Simulation summary

crystal	case	method	remark	final-state energy with products adsorbed, relative to reactants at infinite separation [eV]
bare Ta(110)	reaction Ru(tmm)(CO)3 → C7H5O3Ru* + H* (by C-H scission; Ru(tmm)(CO)3 = tricarbonyl(trimethylenemethane)ruthenium), 1.23 nm² cell	RPBE//r2SCAN+rVV10	not checked against measurements	-5.08
bare Cu(111) surface	reaction Ru(EtCp)2 → C14H17Ru* + H* (by C-H scission; Ru(EtCp)2 = bis(ethylcyclopentadienyl)ruthenium) at a full inhibitor layer of 1,2,4-triazole (bound by triazole → C2H2N3* + ½ H2; 5.4 per nm²), cell footprint 1.48 nm²	r2SCAN+rVV10	not checked against measurements; the inhibitors move aside, over an unknown barrier	0.31